Calculated properties

- MgSn2 (R32), Mn substituting for Mg, 1 in 8: GGA-PBEsol cell length a 5.674 Å, unit cell dimension c 15.71 Å, average distance from the dopant site to its 12 nearest neighbors 3.252 Å, relative change in volume per atom -1.016 %